DFT results

compound & symmetry & system & theory & WF [eV] \\
\hline
insizwaite (PtBi2) & - & (210) surface & r²SCAN+rVV10 & 4.41 \\
MnHfN2 & Pna21 & (110) surface & r2SCAN meta-GGA & 3.72 \\
Sc4RhSn4 & C2/m & (10-1) surface & r2SCAN meta-GGA & 3.66 \\
Sr2Ni2GeP (100) & Cmc21 & - & r2SCAN meta-GGA & 1.40 \\
LaCu3 (010) & Cmcm & - & r²SCAN+rVV10 & 3.38 \\
BaPdAs (10-11) & P63/mmc & - & r2SCAN meta-GGA & 2.99 \\
HfNbC2 (10-14) & R-3m & - & DFT (PBEsol) & 3.69 \\
Ta4FeSi & P4/mcc & (100) surface & r2SCAN meta-GGA & 4.29 \\
LiTiTa3N5 (150) & C2/m & - & r2SCAN meta-GGA & 3.69 \\
Fe5Si3 & P63/mcm & (11-22) surface & r2SCAN meta-GGA & 4.61 \\
YHf2Re6 (110) & Cmcm & - & r2SCAN meta-GGA & 4.01 \\
HfGe2 & Cmcm & (131) surface & r2SCAN meta-GGA & 4.39 \\
Hf2N (111) & Pnnm & - & r2SCAN meta-GGA & 4.01 \\
CoRuGa2 & Fm-3m & (111) surface & r2SCAN meta-GGA & 4.61 \\
MnIrGa2 (101) & I4/mmm & - & r2SCAN meta-GGA & 3.85 \\
RuAl2 (001) & I4/mmm & - & r2SCAN meta-GGA & 2.90 \\